DFT results

Calculations on monoclinic KCu2H3P2O8F2 in No. 12 with r²SCAN yield a B0 of 47 GPa.